- Mn₃NiSn₈ [P422]: MACE-MPA-0 (machine-learned potential) (remark: not the ground state; doubtful: the cell and its end members may not have kept one structure) energy of mixing from NiSn2 and MnSn2 in the I4/mcm structure 16.25 meV/atom
- Zr₂Ti₆Si₇Ge [Cm], neutral Zr-on-Ti antisite defect (ZrTi) (site 3 of 5), calculated in a cell of 32 atoms: HSE06 density of states within about 0.4 eV of the Fermi level 0.259 states/eV per atom
- AgS2 [Cc], Sb substituting for S (site 3 of 4), 1 in 32: r²SCAN lattice constant a 6.398 Å, lattice constant b 11.15 Å, lattice constant c 7.903 Å, mean distance from the doped site to its nearest neighbour 2.516 Å, change in volume per atom 0.229 %
- KBr₂ [C2/m]: PET-OMat-S (machine-learned potential) volume 43 Å³/atom
- CaZnP [C2/m]: BEEF-vdW (remark: doubtful: it includes the strain energy of another functional's geometry) energy of formation -0.8 eV/atom
- Na₃H₂I [Immm]: TASK hole mass (harmonic mean over directions) 1.915 m_e
- Ba2CuSi3 [Fmmm]: SevenNet-0 (machine-learned potential) bulk modulus 48 GPa
- BaSbO₃ [C2/m]: PBEsol (remark: doubtful) mean electron mass 0.27 m_e